- gaseous MoCp(OH)2⁻, triplet, anion of: (cyclopentadienyl)dihydroxomolybdenum: ωB97X-D3(BJ) Hirshfeld spin density on each hydroxide ligand 0.09